TbCu2Al3 in P6/mmm by PET-OMat-S (machine-learned potential) -> volume 17 Å³ per atom
TiTaNb2 in F-43m by r²SCAN -> formation energy 0.1 eV per atom
MgS5SeZn5 in Cm by PET-OMAD-S (machine-learned potential) -> bulk modulus 69 GPa
AlNiRh2 in P4/mmm by optB88-vdW -> density of states within about 0.4 eV of the Fermi level 0.984 states/eV per atom
HfPtZn in Cmcm by GGA-PBEsol (remark: without LO-TO splitting) -> highest zone-center phonon frequency 223 cm⁻¹
Hf3In in Fmmm by r²SCAN -> lattice constant a 6.099 Å, lattice constant b 6.102 Å, lattice constant c 9.363 Å, density 12.40 g/cm³, mean distance to the nearest neighbour 3.049 Å, mean distance from Hf to its 12 nearest neighbours 3.139 Å
Br2FLa in P63/mmc by HSE06+BSE (remark: doubtful) -> binding energy of the lowest direct exciton 1.000 eV, energy of the lowest bright exciton 4.166 eV, refractive index at 589 nm with excitons 1.985
CeO4Sn in P4/nmm, 2 + 2 superlattice by r²SCAN -> hole mass (harmonic mean over directions) 1.350 m_e
Br6NaRbTe in P312 by PET-MAD-S 1.6 (machine-learned potential) -> elastic constant C44 5.14 GPa, Poisson's ratio (Hill average) 0.346, longitudinal speed of sound in a polycrystal 2.008 km/s, transverse speed of sound in a polycrystal 0.974 km/s, elastic Debye temperature 95.90 K
Br6CaLaNa in P3, -2.25% biaxial strain in the (11-20) plane, other dimensions held by GGA-PBEsol (remark: without LO-TO splitting) -> highest zone-center phonon frequency 167 cm⁻¹
Fe2Ti3Zn in P4/mmm by AM05 -> volume 13 Å³ per atom
IrNiSi4 in R-3m by LDA -> density of states within about 0.2 eV of the Fermi level 0.222 states/eV per atom